Computed values

formula & symmetry & system & functional & remark & result \\
\hline
Pb2SSe & - & sheet & GGA-PBE & doubtful & ionization energy 4.42 eV \\
HfZr3Se8 & C2/m & - & GGA-PBEsol & - & volume 24.8 Å³ per atom \\
HfZrAlN3 & P3m1 & - & GGA-PBE & - & formation energy -1.42 eV per atom \\
alpha′-Ag3In & - & +1% biaxial strain in the (110) plane & GGA-PBEsol & - & density 10.16 g/cm³; mean distance to the nearest neighbour 2.901 Å; shortest distance from Ag to its first shell of neighbours 2.901 Å; longest distance from Ag to its first shell of neighbours 2.955 Å; strain normal to the (110) plane -0.853 % \\
Mg2CdZnO4 & P4/mmm & - & r²SCAN & - & theoretical band gap 0.85 eV \\
ScYO3 & R-3c & at 2.5 GPa & GGA-PBE & - & change in volume -2.149 % \\
PtTi2 & Fm-3m & - & GGA-PBEsol & - & volume 18.4 Å³ per atom \\
Sr2HfZrO6 & P4/mbm & +2.4% biaxial strain in the (001) plane, other dimensions held & GGA-PBE & - & mean distance to the nearest neighbour 2.226 Å; shortest distance from Hf to its first shell of neighbours 2.080 Å; longest distance from Hf to its first shell of neighbours 2.130 Å \\